Simulation summary

[PBEsol] ZnCaMg2O4 (Pmm2, No. 25) (remark: doubtful: the cell and its end members may not have kept one structure): energy of mixing from MgZnO2 and MgCaO2 in the Pmmn structure = 27.04 meV/atom